When MnFe3Si4 (R3) is calculated with MACE-MPA-0 (machine-learned potential), the enthalpy of formation is -0.50 eV per atom.
We ran DFT (PBEsol) on MgY2Ni9 (R3m) and found that its lowest zone-center optical phonon frequency (negative if imaginary) is 103.5 cm⁻¹.